DFT results

Compound; Case; Theory; Remark; Magnitude of the vacuum-level offset between the two faces [eV]
substrate-free ZrO2 film 6 cation layers thick, cut parallel to the (010) plane of the monoclinic P21/c crystal; with 2 HF taken up on each face per 27 Å² cell; r2SCAN on r2SCAN+rVV10 geometries; "not checked against measurements; sensitive to the arrangement of H"; 0.00